Task: estimate the HSE06 hybrid DFT result for Sr3ZnON2 (P4/mmm).
Answer: total magnetic moment per atom 0.0 Bohr magnetons per atom

Task: estimate the r2SCAN meta-GGA result for orthorhombic Ba₂CuSi (Amm2).
Answer: total magnetic moment per atom 0.0 Bohr magnetons per atom

Task: estimate the r2SCAN+U result for LiFeSi4O10 (P2/c) (remark: the magnetic order is undecided).
Answer: total magnetic moment per atom 0.3 Bohr magnetons per atom

Q: What does r2SCAN meta-GGA give for orthorhombic BiTiNbO₆ (Pna2₁)?
A: The total magnetic moment per atom is 0.0 Bohr magnetons per atom.

Q: What does r2SCAN meta-GGA give for monoclinic FeSbS (P2₁/c)?
A: The total magnetic moment per atom is 0.0 Bohr magnetons per atom.

Q: What does r2SCAN meta-GGA give for rhombohedral Ag₄SnP₁₀ (R3m)?
A: The total magnetic moment per atom is 0.0 Bohr magnetons per atom.

Q: What does optB86b-vdW give for rhombohedral YInSe₃ (R3m)?
A: The total magnetic moment per atom is 0.0 Bohr magnetons per atom.

Task: estimate the B3LYP result for CaMg7Hg8O16 (C2/m).
Answer: total magnetic moment per atom 0.0 Bohr magnetons per atom